Calculated properties

At the r²SCAN+rVV10 level, Ca6Bi3O2 in I4/mmm shows an elongation of the Wulff shape of 1, a Wulff shape flatness of 1.409, a proportion of the equilibrium particle surface occupied by the dominant facet type of 39 %, an area-weighted mean surface energy from the Wulff construction of 0.66 J m-2, an energy of formation for a particle 5 nanometres in size of -1.663 eV per atom and a particle sphericity from the Wulff construction of 0.89.
According to optB86b-vdW, Zr₃LiTe₆ in P3̄m1 has an elongation of the Wulff shape of 1, a Wulff shape flatness of 2.54, a proportion of the equilibrium particle surface occupied by the dominant facet type of 52 %, an area-weighted mean surface energy from the Wulff construction of 0.41 J m-2, an energy of formation for a particle 5 nanometres in size of -0.830 eV per atom and a particle sphericity from the Wulff construction of 0.79.
According to r²SCAN+U+rVV10, Mn₅O₈ in C2/m has an elongation of the Wulff shape of 1.03, a Wulff shape flatness of 1.26, a proportion of the equilibrium particle surface occupied by the dominant facet type of 27 %, an area-weighted mean surface energy from the Wulff construction of 1.25 J m-2, an energy of formation for a particle 5 nanometres in size of -1.872 eV per atom and a particle sphericity from the Wulff construction of 0.93.
According to r²SCAN+rVV10, strontium diazenide (SrN₂) in I4/mmm has an elongation of the Wulff shape of 1.28, a Wulff shape flatness of 1, a proportion of the equilibrium particle surface occupied by the dominant facet type of 72 %, an area-weighted mean surface energy from the Wulff construction of 0.638 J m-2 and an energy of formation for a particle 5 nanometres in size of -0.640 eV per atom.
At the r²SCAN+rVV10 level, HfCuGeAs in P4/nmm shows an elongation of the Wulff shape of 1.02, a Wulff shape flatness of 1, a proportion of the equilibrium particle surface occupied by the dominant facet type of 37 %, an area-weighted mean surface energy from the Wulff construction of 1.515 J m-2, an energy of formation for a particle 5 nanometres in size of -0.391 eV per atom and a particle sphericity from the Wulff construction of 0.95.
At the r2SCAN meta-GGA level, TaYC₂ in R3̄m shows an elongation of the Wulff shape of 1.04, a Wulff shape flatness of 1, a proportion of the equilibrium particle surface occupied by the dominant facet type of 100 %, an area-weighted mean surface energy from the Wulff construction of 1.314 J m-2, an energy of formation for a particle 5 nanometres in size of -0.471 eV per atom and a particle sphericity from the Wulff construction of 0.81.
According to r²SCAN+rVV10, SnMg₂SiP₄ in I4̄ has an elongation of the Wulff shape of 1.01, a Wulff shape flatness of 1, an area-weighted mean surface energy from the Wulff construction of 1.00 J m-2, an energy of formation for a particle 5 nanometres in size of -0.276 eV per atom and a particle sphericity from the Wulff construction of 0.94.
According to r2SCAN meta-GGA, Al₄PdSi in R3̄m has an elongation of the Wulff shape of 1.09, a Wulff shape flatness of 1, a proportion of the equilibrium particle surface occupied by the dominant facet type of 22 %, an area-weighted mean surface energy from the Wulff construction of 1.12 J m-2, an energy of formation for a particle 5 nanometres in size of -0.156 eV per atom and a particle sphericity from the Wulff construction of 0.96.
At the r²SCAN+rVV10 level, diniobium carbide (Nb₂C) in P3̄m1 shows an elongation of the Wulff shape of 1, a Wulff shape flatness of 1.08, a proportion of the equilibrium particle surface occupied by the dominant facet type of 53 %, an area-weighted mean surface energy from the Wulff construction of 2.96 J m-2, an energy of formation for a particle 5 nanometres in size of -0.257 eV per atom and a particle sphericity from the Wulff construction of 0.92.
According to r²SCAN+rVV10, Al₅Mg₃Ba₄ in P6₃/mmc (remark: with most of the surface rearranged) has an elongation of the Wulff shape of 1.02, a Wulff shape flatness of 1, a proportion of the equilibrium particle surface occupied by the dominant facet type of 22 %, an area-weighted mean surface energy from the Wulff construction of 0.71 J m-2, an energy of formation for a particle 5 nanometres in size of -0.052 eV per atom and a particle sphericity from the Wulff construction of 0.98.
At the r2SCAN meta-GGA level, platinum digermanide (PtGe₂) in Pnnm shows an elongation of the Wulff shape of 1.08, a Wulff shape flatness of 1.06, a proportion of the equilibrium particle surface occupied by the dominant facet type of 31.1 %, an area-weighted mean surface energy from the Wulff construction of 1.03 J m-2, an energy of formation for a particle 5 nanometres in size of -0.179 eV per atom and a particle sphericity from the Wulff construction of 0.94.
According to r2SCAN meta-GGA, Pt₄Pd₃Mn in I4/mmm has an elongation of the Wulff shape of 1, a Wulff shape flatness of 1.038, an area-weighted mean surface energy from the Wulff construction of 1.75 J m-2, an energy of formation for a particle 5 nanometres in size of -0.054 eV per atom and a particle sphericity from the Wulff construction of 0.93.
At the r2SCAN meta-GGA level, TaLaNaKO₅ in P4/nmm shows an elongation of the Wulff shape of 1, a Wulff shape flatness of 1.121, a proportion of the equilibrium particle surface occupied by the dominant facet type of 61 %, an area-weighted mean surface energy from the Wulff construction of 0.66 J m-2, an energy of formation for a particle 5 nanometres in size of -2.913 eV per atom and a particle sphericity from the Wulff construction of 0.93.
At the r2SCAN meta-GGA level, CoRh2Se4 in C2/m shows an elongation of the Wulff shape of 1.19, a Wulff shape flatness of 1.23, a proportion of the equilibrium particle surface occupied by the dominant facet type of 47 %, an area-weighted mean surface energy from the Wulff construction of 0.609 J m-2, an energy of formation for a particle 5 nanometres in size of -0.341 eV per atom and a particle sphericity from the Wulff construction of 0.86.
According to r²SCAN+rVV10, NbNdNaKO₅ in P4/nmm has an elongation of the Wulff shape of 1, a Wulff shape flatness of 1.12, a proportion of the equilibrium particle surface occupied by the dominant facet type of 53 %, an area-weighted mean surface energy from the Wulff construction of 0.81 J m-2, an energy of formation for a particle 5 nanometres in size of -2.843 eV per atom and a particle sphericity from the Wulff construction of 0.93.
According to r2SCAN meta-GGA, TaCo2Al5 in I4/mmm has an elongation of the Wulff shape of 1, a Wulff shape flatness of 1.09, an area-weighted mean surface energy from the Wulff construction of 2.136 J m-2, an energy of formation for a particle 5 nanometres in size of -0.199 eV per atom and a particle sphericity from the Wulff construction of 0.94.
At the r²SCAN+rVV10 level, Sc₅As₂Se in Pnma shows an elongation of the Wulff shape of 1.06, a Wulff shape flatness of 1.07, a proportion of the equilibrium particle surface occupied by the dominant facet type of 37 %, an area-weighted mean surface energy from the Wulff construction of 1.263 J m-2, an energy of formation for a particle 5 nanometres in size of -1.099 eV per atom and a particle sphericity from the Wulff construction of 0.94.
At the r²SCAN+rVV10 level, Y₂Ba₉Si₆O₂₄ in R3̄ (remark: with most of the surface rearranged) shows an elongation of the Wulff shape of 1, a Wulff shape flatness of 1.13, a proportion of the equilibrium particle surface occupied by the dominant facet type of 53 %, an area-weighted mean surface energy from the Wulff construction of 1.09 J m-2 and an energy of formation for a particle 5 nanometres in size of -3.253 eV per atom.
At the r2SCAN meta-GGA level, Ni₂LaGe₂ in I4/mmm shows an elongation of the Wulff shape of 1, a Wulff shape flatness of 1.36, an area-weighted mean surface energy from the Wulff construction of 1.15 J m-2, an energy of formation for a particle 5 nanometres in size of -0.539 eV per atom and a particle sphericity from the Wulff construction of 0.92.
At the r2SCAN meta-GGA level, Cu₅Ni₅Y₂ in Pmmm shows an elongation of the Wulff shape of 1.04, a Wulff shape flatness of 1.02, an area-weighted mean surface energy from the Wulff construction of 1.836 J m-2, an energy of formation for a particle 5 nanometres in size of -0.053 eV per atom and a particle sphericity from the Wulff construction of 0.96.
At the r²SCAN+rVV10 level, Hf₃Ge₂ in P4/mbm shows an elongation of the Wulff shape of 1.01, a Wulff shape flatness of 1, a proportion of the equilibrium particle surface occupied by the dominant facet type of 54 %, an area-weighted mean surface energy from the Wulff construction of 2.18 J m-2, an energy of formation for a particle 5 nanometres in size of -0.473 eV per atom and a particle sphericity from the Wulff construction of 0.96.
According to r2SCAN meta-GGA, Fe2Ir in Cmcm has an elongation of the Wulff shape of 1.03, a Wulff shape flatness of 1.08, a proportion of the equilibrium particle surface occupied by the dominant facet type of 32 %, an area-weighted mean surface energy from the Wulff construction of 2.487 J m-2, an energy of formation for a particle 5 nanometres in size of 0.098 eV per atom and a particle sphericity from the Wulff construction of 0.96.
At the r2SCAN meta-GGA level, CuAsSe in Pnma shows an elongation of the Wulff shape of 1.03, a Wulff shape flatness of 1.063, a proportion of the equilibrium particle surface occupied by the dominant facet type of 21 %, an area-weighted mean surface energy from the Wulff construction of 0.42 J m-2, an energy of formation for a particle 5 nanometres in size of -0.102 eV per atom and a particle sphericity from the Wulff construction of 0.94.
At the r2SCAN meta-GGA level, cesium ruthenate (Cs₂RuO₄) in Pnma shows an elongation of the Wulff shape of 1.045, a Wulff shape flatness of 1.1, an area-weighted mean surface energy from the Wulff construction of 0.23 J m-2 and an energy of formation for a particle 5 nanometres in size of -1.459 eV per atom.
At the r2SCAN meta-GGA level, CuSrF₄ in I4/mcm shows an elongation of the Wulff shape of 1, a Wulff shape flatness of 1.11, a proportion of the equilibrium particle surface occupied by the dominant facet type of 30 %, an area-weighted mean surface energy from the Wulff construction of 0.61 J m-2, an energy of formation for a particle 5 nanometres in size of -2.986 eV per atom and a particle sphericity from the Wulff construction of 0.93.
At the r2SCAN meta-GGA level, Ga₁₆Fe₃Sc₄ in P4/mmm (remark: with most of the surface rearranged) shows an elongation of the Wulff shape of 1.06, a Wulff shape flatness of 1, an area-weighted mean surface energy from the Wulff construction of 1.139 J m-2, an energy of formation for a particle 5 nanometres in size of -0.238 eV per atom and a particle sphericity from the Wulff construction of 0.94.
According to r2SCAN meta-GGA, CsLiTeO4 in I-4 has an elongation of the Wulff shape of 1.04, a Wulff shape flatness of 1, a proportion of the equilibrium particle surface occupied by the dominant facet type of 54 %, an area-weighted mean surface energy from the Wulff construction of 0.32 J m-2, an energy of formation for a particle 5 nanometres in size of -1.507 eV per atom and a particle sphericity from the Wulff construction of 0.92.
According to r²SCAN+rVV10, InCa₂ in Pnma has an elongation of the Wulff shape of 1.01, a Wulff shape flatness of 1.07, a proportion of the equilibrium particle surface occupied by the dominant facet type of 19 %, an area-weighted mean surface energy from the Wulff construction of 0.79 J m-2, an energy of formation for a particle 5 nanometres in size of -0.272 eV per atom and a particle sphericity from the Wulff construction of 0.96.
At the r2SCAN meta-GGA level, Hf₅Ge₄ in Pnma shows an elongation of the Wulff shape of 1.02, a Wulff shape flatness of 1.06, a proportion of the equilibrium particle surface occupied by the dominant facet type of 17 %, an area-weighted mean surface energy from the Wulff construction of 1.748 J m-2, an energy of formation for a particle 5 nanometres in size of -0.508 eV per atom and a particle sphericity from the Wulff construction of 0.96.
At the r²SCAN+rVV10 level, In₃Hf₁₀Sb₃ in P6̄2m shows an elongation of the Wulff shape of 1, a Wulff shape flatness of 1.023, a proportion of the equilibrium particle surface occupied by the dominant facet type of 27 %, an area-weighted mean surface energy from the Wulff construction of 1.80 J m-2, an energy of formation for a particle 5 nanometres in size of -0.128 eV per atom and a particle sphericity from the Wulff construction of 0.97.
According to r²SCAN+rVV10, TlSc₃O in Pm3̄m has an elongation of the Wulff shape of 1, a Wulff shape flatness of 1, a proportion of the equilibrium particle surface occupied by the dominant facet type of 40 %, an area-weighted mean surface energy from the Wulff construction of 1.411 J m-2, an energy of formation for a particle 5 nanometres in size of -1.387 eV per atom and a particle sphericity from the Wulff construction of 0.95.
At the r²SCAN+rVV10 level, Zr₂ScSb in Cmcm shows an elongation of the Wulff shape of 1.01, a Wulff shape flatness of 1.359, a proportion of the equilibrium particle surface occupied by the dominant facet type of 40 %, an area-weighted mean surface energy from the Wulff construction of 1.43 J m-2, an energy of formation for a particle 5 nanometres in size of -0.370 eV per atom and a particle sphericity from the Wulff construction of 0.91.